At the r2SCAN+rVV10 level, non-crystalline silicon zinc oxide (Zn/(Si+Zn) = 0.11) (remark: a learned potential made the glass) shows a density ρ of 2.412 g/cm3, an E-modulus of 56.206 GPa, a mean cationic coordination number ⟨CN⟩ of 3.908, a bond length (mean) of 1.645 Å and an energy of formation ΔEf of -2.839 eV per atom. According to DFT-r2SCAN, a-NiW (atomic ratio Ni:W = 50:50) (remark: a learned potential made the glass) has a density ρ of 15.1 g/cm3. According to r2SCAN+rVV10, non-crystalline silicon strontium oxide (Sr/(Si+Sr) = 0.1) (remark: a learned potential made the glass) has a density ρ of 2.45 g/cm3. At the r2SCAN+rVV10 level, non-crystalline InSiMgZnOx (In:Si:Mg:Zn = 42:30:14:14) (remark: a learned potential made the glass) shows a density ρ of 4.88 g/cm3.